DFT results

Compound  Method  Result
gas-phase ligand exchange between NbH3F2 and SiH4 to form NbH4F and SiH3F  ωB97X-D3(BJ)  Δ‡S at 298 K and 1 bar (singlet PES, referenced to separated reactants) -150.3 J/(mol K); ZPVE term in the enthalpy barrier for the singlet channel with respect to infinitely separated reactants 12.2 kJ/mol
RuF5 + HCl → RuClF4 + HF (gas-phase protonolysis)  ωB97X-D3(BJ)  S(TS) − ΣS(separated reactants) at 298 K and 1 bar, quartet path -148.6 J/(mol K); zero-point contribution to the activation enthalpy from separated reactants, quartet path 1.9 kJ/mol
the gas-phase abstraction W((CH3)3CN)2(N(CH3)2)2 + OH → W(CH3C(CH2)(CH3)N)((CH3)3CN)(N(CH3)2)2 + H2O  ωB97X-D3(BJ)  ΔS‡(298 K, 1 bar) relative to separated reactants on the doublet surface -150.9 J/(mol K); ZPE correction to the doublet barrier height measured from the isolated reactants -4.5 kJ/mol
MoF5 + CH3OH → Mo(CH3O)F4 + HF (gas-phase protonolysis)  ωB97X-D3(BJ)  ΔS‡(298 K, 1 bar) relative to separated reactants on the doublet surface -173.2 J/(mol K); ZPE correction to the doublet barrier height measured from the isolated reactants -2.1 kJ/mol
gas-phase ligand exchange RuOF4 + CH3CH(CH3)OH → RuO(CH3CH(CH3)O)F3 + HF  ωB97X-D3(BJ)  Δ‡S at 298 K and 1 bar (singlet PES, referenced to separated reactants) -182.0 J/(mol K); ZPVE term in the enthalpy barrier for the singlet channel with respect to infinitely separated reactants -4.0 kJ/mol
Ta(CH3O)2I3 + CH3OH → Ta(CH3O)3I2 + HI (gas-phase protonolysis)  ωB97X-D3(BJ)  Δ‡S at 298 K and 1 bar (singlet PES, referenced to separated reactants) -173.7 J/(mol K); ZPVE term in the enthalpy barrier for the singlet channel with respect to infinitely separated reactants -1.1 kJ/mol
gas-phase ligand exchange between NbBr5 and SiH2I2 to form NbBr4I and SiH2BrI  ωB97X-D3(BJ)  Δ‡S at 298 K and 1 bar (singlet PES, referenced to separated reactants) -188.0 J/(mol K); ZPVE term in the enthalpy barrier for the singlet channel with respect to infinitely separated reactants 2.6 kJ/mol
the gas-phase protolysis Nb(CH3)3Cl2 + N2H4 → Nb(NH2NH)(CH3)2Cl2 + CH4  ωB97X-D3(BJ)  Δ‡S at 298 K and 1 bar (singlet PES, referenced to separated reactants) -206.8 J/(mol K); ZPVE term in the enthalpy barrier for the singlet channel with respect to infinitely separated reactants 5.7 kJ/mol